DFT results

B in an interstitial site at the coincidence boundary between MoSi₂(110) (tetragonal) and SiC(111) (3C polytype, Si-terminated), 1 solute per 0.71 nm², 4:9 surface unit cell match, twist angle 0.1°, SiC strain -2% and -2.3%
functional: DFT (r2SCAN)
remark: not checked against measurements; an idealized interface, with no sites tried inside the SiC; a lower, rearranged form isn't counted
bulk-to-free-surface segregation energy of an interstitial solute, bulk MoSi₂ to MoSi₂ fracture surface (negative ⇒ segregation favoured): -1.31 eV